Simulation summary

Compound & Space group & Case & Functional & Remark & Threshold energy hν for an absorption coefficient of 1 per micron [eV] \\
\hline
O$_9$Sc$_2$Ti$_3$ & C2/m & gap: HSE06, wavelength: 589, thickness: 500 & r2SCAN+rVV10 with independent particles and HSE06's gap, where absorption reaches 1 per μm & by direct transitions alone, 0.70 eV above the indirect gap & 3.70 \\
ordered ZnSe$_{0.75}$S$_{0.25}$ & P$\bar{4}$3m & gap: G0W0, wavelength: 589, thickness: 500 & r2SCAN with independent particles and G0W0's gap, where absorption reaches 1 per μm & - & 2.91 \\
chalcopyrite AgGaSe$_2$ & - & gap: HSE06, wavelength: 589, thickness: 500 & r2SCAN with independent particles and HSE06's gap, where absorption reaches 1 per μm & - & 1.54 \\
Ag$_{15}$Ga$_{16}$S$_8$Se$_{24}$Tl & P1 & gap: HSE06, wavelength: 589, thickness: 500 & r2SCAN with independent particles and HSE06's gap, where absorption reaches 1 per μm & by direct transitions alone, 0.29 eV above the indirect gap & 1.66 \\
Ba$_3$O$_9$Sc$_4$ & R$\bar{3}$ & gap: HSE06, wavelength: 589, thickness: 500 & r2SCAN with independent particles and HSE06's gap, where absorption reaches 1 per μm & by direct transitions alone, 0.31 eV above the indirect gap & 5.40 \\
AlSe$_3$Y & P2$_1$/c & gap: HSE06, wavelength: 589, thickness: 500 & r2SCAN with independent particles and HSE06's gap, where absorption reaches 1 per μm & by direct transitions alone, 0.27 eV above the indirect gap & 2.88 \\
Cd2Ge2AsP3 & C2 & gap: HSE06, wavelength: 589, thickness: 500 & r2SCAN with independent particles and HSE06's gap, where absorption reaches 1 per μm & - & 1.57 \\